{"formula": "orthorhombic Zr2CrTiMn2", "sg": "#63", "xc": "GGA-PBEsol", "mean separation ⟨d⟩ between titanium and its 12 closest neighbors [Å]": 2.736}
{"formula": "cubic Hf6Zr2N", "sg": "#225", "xc": "GGA-PBEsol", "density of states N(E) averaged over approximately E_F ± 0.4 eV [states/eV per atom]": 1.030}
{"formula": "cubic LaCrF6", "sg": "#225", "case": "(001) facet, 4.2-Å-thick slab", "xc": "PBEsol+DMFT", "calculated VBM–CBM gap [eV]": 3.8}
{"formula": "wurtsalt ZnZrN2", "sg": "#156", "case": "(11-20) facet, 6.5-Å-thick slab", "xc": "HISS", "VBM depth below vacuum [eV]": 5.2}
{"formula": "orthorhombic Sc2Cu2Sn", "sg": "#65", "case": "(110) facet, 7.9-Å-thick slab", "xc": "HSE", "calculated VBM–CBM gap [eV]": 0.0}
{"formula": "monoclinic TiMn2S6", "sg": "#12", "xc": "rVV10", "density of states N(E) averaged over approximately E_F ± 0.2 eV [states/eV per atom]": 0.238, "electron spin polarization in an energy window around E_F [%]": -19.13, "shear modulus (VRH average) [GPa]": 15.01, "E_VRH [GPa]": 39.60, "highest spin magnetic moment among all atomic sites [Bohr magnetons]": 2.757, "Poisson's ratio (Voigt–Reuss–Hill average)": 0.319}
{"formula": "triclinic NbVO5", "sg": "#2", "xc": "HSE", "calculated VBM–CBM gap [eV]": 3.0}
{"formula": "monoclinic Ca2NiSn2", "sg": "#12", "xc": "optPBE-vdW", "density of states N(E) averaged over approximately E_F ± 0.4 eV [states/eV per atom]": 0.554}
{"formula": "tetragonal Zr2Pd2InSb", "sg": "#122", "xc": "PBE0", "calculated VBM–CBM gap [eV]": 1.3}
{"formula": "monoclinic SrRuPb2O6", "sg": "#14", "case": "(001) facet, 8.3-Å-thick slab", "xc": "vdW-DF-cx", "work function [eV]": 3.8}
{"formula": "CdHg2S3", "sg": "C2", "case": "neutral Cu interstitial, 24-atom cell, from the pure elements", "xc": "PET-OMat-S (machine-learned potential)", "remark": "doubtful: it includes the strain energy of another functional's geometry", "E_form [eV]": 1.2}
{"formula": "monoclinic Li2ScMnS4", "sg": "#10", "case": "Ti dopant on a Sc site, 1 of 4 replaced", "xc": "PET-OMat-S (machine-learned potential)", "substitution energy [eV]": 1.1}
{"formula": "tetragonal VCrPt6", "sg": "#123", "xc": "GGA-PBEsol", "unit-cell parameter a [Å]": 3.866, "lattice parameter c [Å]": 7.735}
{"formula": "Cs2NaBiCl6", "sg": "Fm-3m", "case": "neutral Bi interstitial, 30-atom cell, from the pure elements", "xc": "r²SCAN", "E_form [eV]": 4.0}
{"formula": "rhombohedral Sn3PtS7Te", "sg": "#160", "case": "Nb dopant on a Pt site, 1 of 4 replaced", "xc": "r²SCAN", "remark": "doubtful: the run may have ended in a false, metastable or unconverged electronic or spin state", "calculated widest gap in the density of states around E_F [eV]": 0.259, "calculated energy gap between occupied and unoccupied states [eV]": 0.000}
{"formula": "tetragonal CrMnAl2", "sg": "#99", "case": "(110) facet, 4.1-Å-thick slab", "xc": "PBEsol+SOC", "work function [eV]": 4.6}
{"formula": "rhombohedral NbCo3NiAg", "sg": "#160", "xc": "GGA-PBEsol", "V/N [Å³ per atom]": 12}
{"formula": "Al4Ga2AsP5", "sg": "P1", "xc": "HSE", "median ħω of optical transitions [eV]": 5.490}
{"formula": "trigonal Zn6SSe2Te3", "sg": "#156", "xc": "MACE-MPA-0 (machine-learned potential)", "heat of formation [eV/atom]": -0.6}
{"formula": "tetragonal LaPt2ZnSi", "sg": "#129", "case": "Al dopant on a Zn site, 25% Al-doped", "xc": "GGA-PBEsol", "density of states N(E) averaged over approximately E_F ± 0.4 eV [states/eV per atom]": 0.688}
{"formula": "orthorhombic V2Ni3", "sg": "#63", "case": "(001) facet, 6.1-Å-thick slab", "xc": "r²SCAN", "remark": "doubtful", "work function [eV]": 4.7}
{"formula": "tetragonal Mn2FeGaC", "sg": "#123", "case": "neutral Fe on the Ga site, 30-atom host supercell", "xc": "r²SCAN", "density of states N(E) averaged over approximately E_F ± 0.4 eV [states/eV per atom]": 0.462, "electron spin polarization in an energy window around E_F [%]": -20.01, "net spin magnetisation per cell [Bohr magnetons]": 53.99, "highest spin magnetic moment among all atomic sites [Bohr magnetons]": 3.163}
{"formula": "tetragonal Ti2RhSi2", "sg": "#127", "case": "(100) facet, 12.2-Å-thick slab", "xc": "r²SCAN+SOC", "work function [eV]": 4.1}
{"formula": "TiMo", "sg": "Pmmn", "case": "(010) surface, 7.9 Å film", "xc": "r²SCAN+rVV10", "density of states N(E) averaged over approximately E_F ± 0.2 eV [states/eV per atom]": 1.043}
{"formula": "TiSnS4", "sg": "P-3m1", "xc": "r²SCAN+D3(BJ)", "unit-cell parameter a [Å]": 3.544, "lattice parameter c [Å]": 23.32}
{"formula": "monoclinic RbHgBr3", "sg": "#12", "case": "(001) facet, 10.2-Å-thick slab", "xc": "HSE", "VBM depth below vacuum [eV]": 7.2}
{"formula": "orthorhombic Sr2Cu3InSn4", "sg": "#21", "case": "Ca dopant on a Sr site, 1 of 6 replaced", "xc": "r²SCAN", "substitution energy [eV]": 0.3}
{"formula": "monoclinic Ga3B5N4As4", "sg": "#8", "case": "neutral Ga on the As site (site 3 of 4), 32-site supercell, all Δμ = 0 relative to the elemental phases", "xc": "r²SCAN+rVV10", "remark": "doubtful: it includes the strain energy of another functional's geometry", "E_form [eV]": 1.0}
{"formula": "rhombohedral Ca4Sn3GeN8", "sg": "#166", "case": "neutral vacant N site (next to 3 Ca and 3 Sn), 32-site supercell, all Δμ = 0 relative to the elemental phases", "xc": "SevenNet-l3i5 (machine-learned potential)", "E_form [eV]": 2.2}
{"formula": "monoclinic YCuSi3", "sg": "#10", "xc": "HSEsol", "density of states N(E) averaged over approximately E_F ± 0.2 eV [states/eV per atom]": 0.140}
{"formula": "B19 TiAu martensite", "case": "(100) facet, 4.6-Å-thick slab", "xc": "GGA-PBEsol", "surface energy γ [J/m^2]": 1.7}
{"formula": "monoclinic Sr2ZnGeN", "sg": "#11", "case": "(010) facet, 3.8-Å-thick slab", "xc": "GGA-PBEsol", "surface energy γ [J/m^2]": 0.7}